{"formula": "gas-phase formation of GeCl3CH3 and Ga(CH3)2Cl from GeCl4 and Ga(CH3)3 via ligand exchange", "xc": "transition-state theory with Eckart tunneling on r2SCAN-D4//ωB97X-D3(BJ)", "remark": "not checked against measurements", "decadic logarithm of the reaction rate constant in cm³ per molecule per second at 100 °C in the high-pressure limit": -25.1, "decadic logarithm of the reaction rate constant in cm³ per molecule per second at 200 °C in the high-pressure limit": -22.9, "decadic logarithm of the reaction rate constant in cm³ per molecule per second at 300 °C in the high-pressure limit": -21.5, "decadic logarithm of the reaction rate constant in cm³ per molecule per second at 400 °C in the high-pressure limit": -20.5}
{"formula": "reaction 1/2 [Cu(iPr-amd)]2(g) + 7/2 [AlH(CH3)2]2(g) → CuAl2(s) + Al(iPr-amd)(CH3)2(g) + 4 Al(CH3)3(g) + 7/2 H2(g)", "case": "iPr-amd: N,N'-diisopropylacetamidinate", "xc": "r2SCAN+rVV10//rev-vdW-DF2", "remark": "this method missed its lab check, putting depositions too far uphill", "ΔE_rxn (electronic) [eV]": -0.13, "ΔG_rxn (200 °C, each gas at 1 bar) [eV]": -3.42, "ΔG_rxn (300 °C, each gas at 1 bar) [eV]": -4.05, "ΔG_rxn (400 °C, each gas at 1 bar) [eV]": -4.68}
{"formula": "aluminium nitride", "case": "Hf dopant on an Al site adjacent to a Ga dopant on an Al site (HfAl–GaAl), charge +1, atom: N with 2 Al at 1.90 Å, 1 Ga at 1.97 Å and 1 Hf at 2.04 Å, 2.0 Å from the defect", "xc": "r2SCAN ΔSCF", "remark": "such values missed their lab check", "EB(N 1s) − EB(N 1s, perfect crystal) [eV]": 0.75, "N 1s initial-state CLS vs. defect-free bulk [eV]": 1.06, "final-state contribution to the N 1s core-level shift relative to the perfect crystal [eV]": -0.31}
{"formula": "reactant-side complex (gas-phase protolysis, Al(CH3)2Cl + CH3CH2OH → Al(CH3CH2O)(CH3)2 + HCl)", "case": "multiplicity = 1", "xc": "ωB97X-D3(BJ)", "H-Cl bond distance (bond that forms during the reaction) [Å]": 3.58, "Mayer bond order of the H–Cl bond formed in the reaction": 0.00}
{"formula": "atomic C on Ni2Si(100) (δ phase, axes b < a < c, Ni-terminated) precovered with 5.7 CO per square nanometre", "case": "A = 1.05 nm²", "xc": "RPBE//rev-vdW-DF2", "remark": "the same calculation in rev-vdW-DF2 missed its lab check on clean surfaces", "formation energy (reference species: CH4(g), H2(g)) [eV]": 3.35, "ΔΔE_ads vs. clean surface (positive = weaker binding) [eV]": 0.54}
{"formula": "the aqueous reaction HF + Se(GeH3)(GeH2OH) → SeH(GeH3) + GeH2F(OH)", "case": "undissociated molecules at 1 mol/L in pure water, no explicit solvent", "xc": "ωB97M-V/SMD//B3LYP-D4", "remark": "checked against only a few measurements; the continuum hydrates HF too weakly", "Gibbs free energy of reaction at 25 °C [kJ mol⁻¹]": -15.8, "electronic reaction energy ΔE [kJ mol⁻¹]": -3.0}
{"formula": "amorphous In-Ga-Zn oxide (In:Ga:Zn = 10:1:1)", "case": "O atom (neighbours In at 1.97 Å (which has 5 O), In at 2.10 Å (6 O), In at 2.20 Å (5 O)), defect-free, quenched sample 5, 1 eV broadening, energy scale calibrated to ZnO's measured peak", "xc": "LAK with a full core hole on r2SCAN geometries", "remark": "such values missed their lab check; a learned potential made the glass", "oxygen K-edge photoabsorption onset (defined by σ reaching 0.25 Mb) [eV]": 530.68, "O K-edge XAS centroid (528–548 eV) [eV]": 538.70, "O K-edge NEXAFS peak position (1st of 4) [eV]": 532.2, "energy of the 2nd of 4 maxima in the oxygen K-edge X-ray absorption spectrum [eV]": 534.3, "E_peak (O K-edge absorption, peak 3 of 4) [eV]": 538.8, "4th peak energy in O K-XANES (of 4 peaks) [eV]": 544.9}
{"formula": "the gas-phase ligand exchange Al(CH3)2Cl + SiCl(CH3)3 → Al(CH3)Cl2 + Si(CH3)4", "xc": "transition-state theory with Eckart tunneling on ωB97M-V//ωB97X-D3(BJ)", "remark": "not checked against measurements", "decadic logarithm of the reaction rate constant in cm³ per molecule per second at 100 °C in the high-pressure limit": -27.6, "decadic logarithm of the reaction rate constant in cm³ per molecule per second at 200 °C in the high-pressure limit": -25.1, "decadic logarithm of the reaction rate constant in cm³ per molecule per second at 300 °C in the high-pressure limit": -23.4, "decadic logarithm of the reaction rate constant in cm³ per molecule per second at 400 °C in the high-pressure limit": -22.2}